amorphous SiCN:H dielectric whose H atomic fraction is 39% (represented by Si36N22C28H54), reaction Si-H + H2S → Si-SH + H2 of one molecule with one Si-H bond, at one 1.5 Å bond picked as typical, with the attacked Si bonded to 1 H, 1 N and 2 C, and the leaving H to 1 Si, with the molecule beside it, before it reacts by r²SCAN+rVV10 (remark: the glass is a bond-switching model) -> Bader charge on the attacked Si atom 2.77 e, partial charge (Bader) on the leaving H -0.67 e, Bader charge of the sulfur from the molecule -0.01 e, Bader charge q(H) of the transferred atom 0.03 e